| crystal | case | method | remark | result |
|---|---|---|---|---|
| bond-breaking step that turns adsorbed SiClI2 into adsorbed SiClI plus iodine adatom on Si/Ti-terminated Ti5Si3(0001) | - | rev-vdW-DF2 | not checked against measurements; the program warned about an electronic state | reaction energy (each species adsorbed separately) -1.47 eV |
| near-interface V_Ga, fully strained (pseudomorphic) Al0.25Ga0.75N on GaN(0001) | d = 6.1 Å into Al0.25Ga0.75N from interface 2, (000-1) N-face of GaN abutting Al0.25Ga0.75N, NN: 4 N | DFT (r2SCAN) | one site in one model; one charge is only metastable; the defect moves or rebonds away from this site; includes a wider rearrangement of the stack; not converged with the cell's size; the same calculation in HSE06 missed its lab check | transition level above valence band of GaN (+4/+3) -0.53 eV; transition level above valence band of GaN (+3/0) -0.04 eV |